First-principles data

When a Ba substitutional on La (Ba(La)) in orthorhombic GaLaO3 (Pnma, no. 62) (sublattice concentration 1/8) is calculated with r²SCAN+D3(BJ)-ATM, the net μ_spin per cell is 0.987 μ_B and the highest spin magnetic moment among all atomic sites is 0.096 μ_B.